DFT-PBEsol run on ZrWGe₂Si₂ in C2, monoclinic, on the lattice of TiWGe2Si2 finished: density of states within about 0.2 eV of the Fermi level = 0.352 states/eV per atom
DFT-PBE run on W₃CP₂ in R32, rhombohedral, on the lattice of Ta3CP2 finished: density of states within about 0.2 eV of the Fermi level = 0.459 states/eV per atom
DFT-PBEsol run on rock-salt InAs in Fm-3m, cubic finished: density of states within about 0.2 eV of the Fermi level = 0.558 states/eV per atom, mean Fermi velocity = 8.481 10⁵ m/s, shear modulus (Hill average) = 29.75 GPa, Young's modulus (Hill average) = 78.55 GPa, elastic constant C11 = 152.5 GPa, elastic constant C12 = 32.88 GPa [experiment: InAs (F-43m): shear modulus 28 GPa, Young's modulus 74 GPa]
DFT-PBEsol run on Ta₃NbC₄ in C2/m, monoclinic, -0.8% uniaxial strain along [010] finished: density of states within about 0.2 eV of the Fermi level = 0.334 states/eV per atom, energy relative to the unstrained cell = 1.250 meV/atom, uniaxial stress, positive in tension = -4.262 GPa
DFT (LDA) run on PtAg in P-6m2, hexagonal finished: density of states within about 0.2 eV of the Fermi level = 0.394 states/eV per atom, mean Fermi velocity = 8.653 10⁵ m/s
DFT-PBE run on CaZrCd4Sb4 in P2/m, -1% biaxial strain in the (001) plane (remark: doubtful) finished: density of states within about 0.2 eV of the Fermi level = 0.347 states/eV per atom
AM05 run on Hf₄Nb in P-3m1, trigonal, at 0.5 GPa finished: density of states within about 0.2 eV of the Fermi level = 0.894 states/eV per atom
DFT-PBEsol run on PtPdNi₂Si₄ in Pm, monoclinic finished: density of states within about 0.2 eV of the Fermi level = 0.323 states/eV per atom
DFT-r2SCAN run on TaNbC₂ in R-3m, rhombohedral finished: density of states within about 0.2 eV of the Fermi level = 0.346 states/eV per atom
DFT-PBEsol run on WIr in Pm-3m, on the lattice of WAg finished: density of states within about 0.2 eV of the Fermi level = 1.715 states/eV per atom, mean Fermi velocity = 4.213 10⁵ m/s
DFT-PBEsol run on NaCl-type TbN, -1.6% uniaxial strain along [111] (remark: doubtful) finished: density of states within about 0.2 eV of the Fermi level = 1.966 states/eV per atom, spin polarisation near the Fermi level = -96.19 %
DFT-PBE run on L10 NiPd in P4/mmm, +3.6% shear strain between [100] and [001] finished: density of states within about 0.2 eV of the Fermi level = 1.667 states/eV per atom, mean Fermi velocity = 2.710 10⁵ m/s, spin polarisation near the Fermi level = -76.78 %, largest spin moment on one atom = 0.773 μB, energy relative to the unstrained cell = 5.691 meV/atom, shear stress = 3.775 GPa